Compound; Symmetry; Theory; Change in cohesive energy on going from DFT to diffusion QMC [eV atom⁻¹]
C2H7N; P2_1/c, #14; diffusion Monte Carlo on cohesion (with LDA's fixed nodes, against r2SCAN+rVV10); 0.02
RbScO2; P6_3/mmc, #194; diffusion Monte Carlo on cohesion (with LDA's fixed nodes, against r2SCAN); 0.02